DFT results

* BiSn<sub>5</sub>Te<sub>4</sub> (I4/mmm): r2SCAN+rVV10 electrons per atom (filled shells, Bi 6s) 1.8, band centre from the Fermi level (filled shells, Bi 6s) -10.80 eV, electrons per atom (filled shells, Bi 6p) 3.3, band centre from the Fermi level (filled shells, Bi 6p) -2.65 eV, electrons per atom (filled shells, Sn 5s) 1.8, band centre from the Fermi level (filled shells, Sn 5s) -6.45 eV
* CsPbPO<sub>4</sub> (Pnma): r2SCAN shifted to the HSE06 gap+SOC onset of direct absorption at 1 per μm 4.78 eV, computed onset above band gap 0.10 eV, onset of direct absorption at 10 per μm 4.95 eV, direct absorption at 589 nm 0.00 per μm, efficiency of an ideal solar cell 0.5 μm thick by direct absorption 0.0 %